| formula | method | remark | result |
|---|---|---|---|
| amorphous Sn61Ga18In12Zn9 oxide | r2SCAN+rVV10 | a learned potential made the glass | density 6.411 g/cm³; Young's modulus 126.518 GPa; mean coordination of the cations 5.537; mean bond length 2.046 Å; formation energy -1.781 eV/atom |
| amorphous W70N30 | DFT (r2SCAN) | a learned potential made the glass | density 16.2 g/cm³ |
| a-Hf$_{0.7}$Al$_{0.3}$O$_{x}$N$_{y}$ (N/(N+O) = 0.5) | r2SCAN+rVV10 | a learned potential made the glass | density 8.46 g/cm³ |
| amorphous P5Se70Te25 | r2SCAN+rVV10 | a learned potential made the glass | density 4.64 g/cm³ |